According to Boltzmann equation in the hybrid HSE06, Ni₂(SeO₃)ClF (P2₁2₁2₁, orthorhombic) (temperature: 300) has an average phonon broadening relative to mode frequency at 300 K from the BTE with the HSE06 hybrid functional of 4.10 % and a relative coherence contribution to the lattice thermal conductivity at 300 K (BTE, HSE06) of 29.29 %. At the r²SCAN level, MnFeNi6 (P4/mmm) shows a bulk modulus B of 201 GPa. According to r²SCAN, MgHf(BO₃)₂ (R-3, rhombohedral) has an elastic shear modulus of 87 GPa and a Young modulus of 218 GPa. At the r2SCAN+rVV10 level, Ba₄Al₄Ge₃Si (P-6m2, hexagonal) shows an E_f of -0.6 eV/atom.